Calculated properties

amorphous InGaZnO4 of low density (5.24 g/cm³), O atom (bonded to 2 In and 1 Zn; 3.51 Å from the defect) at an O vacancy holding one H (charge +1; as H on metal; the missing O was bonded to 1 In, 1 Ga and 1 Zn; nearest metals Ga at 1.5 Å, Zn at 2.4 Å, In at 3.3 Å, Zn at 3.4 Å and Zn at 3.4 Å) by HSE06 on r2SCAN geometries (remark: such values missed their lab check; a learned potential made the glass) -> quadrupole coupling C_Q of ¹⁷O 3.95 MHz
normal-density SiO2 continuous random network generated by bond switching, reaction Si-O + H2O → Si-OH + H-O of one molecule with one Si-O bond, single 1.62 Å bond picked for low TS energy, attacked Si 4-fold coordinated by O, leaving O 2-fold coordinated by Si, bond angle at that O 122° by rev-vdW-DF2 on r2SCAN+rVV10 geometries (remark: the same calculation in r2SCAN+rVV10 missed its lab check on reaction energies; the glass is a bond-switching model; the attacked bond doesn't fully break) -> reaction energy (from the free gas and the empty glass, negative if favourable) -0.03 eV